Simulation summary

YPt4Ga2Al in R-3m, In substituting for Al, 1 in 4 | DFT-r2SCAN | N(E) within ~0.4 eV of EF 0.269 states/eV per atom
(110)-oriented K2MnHgCl6 surface in P-1, 10.8 Å thick layer | DFT-PBEsol (remark: not the ground state) | E_vac − E_VBM 5.76 eV